| Formula | Case | Theory | Remark | Result |
|---|---|---|---|---|
| gas-phase reaction Si(NH2)(OCH3)3 + NH3 → Si(NH2)2(OCH3)2 + CH3OH | - | r²SCAN-D4//ωB97X-D3(BJ) | the same calculation in ωB97M-V missed its lab check on activation energies | enthalpy of activation at 298 K (singlet pathway, from separated reactants) 92.3 kJ/mol |
| hydroxylated cubic bixbyite Y2O3(111) (3.1 bridging OH/nm²) | Si atom (in C3H9Si; bonded to 3 C, and to O of the surface) of reacted SiMe3Cl (split into C3H9Si (on O) and Cl (on Y)), surface coverage 0.52 nm⁻² | r²SCAN on r²SCAN+rVV10 geometries | other products may be lower | initial-state Bader charge of Si (no core hole) 2.91 e; Q_Bader of Si (final state, incl. core-hole charge) 2.25 e; ΔN_Bader of the adsorbate (core-hole state minus ground state, overestimates charge transfer) 0.26 |
| bare W(110) facet | reaction SiCl4 → SiCl3* + Cl* (dissociative adsorption), surface cell area 1.13 nm² | r²SCAN+rVV10 | not checked against measurements | E_ads before reaction (negative = bound) -0.73 eV; E(product, best site found) − E(separated reactants) -3.55 eV |
| one hydrogen atom replacing a host atom 5.2 Å beneath the (100) face of ferromagnetic nickel | H sitting off-center within the vacancy, E_f of the vacancy included | rev-vdW-DF2 | this method missed its lab check on pure metals | replacement energy of Ni by H, with ½ H2(g) as the H source and ferromagnetic solid Ni as the Ni reservoir 1.34 eV |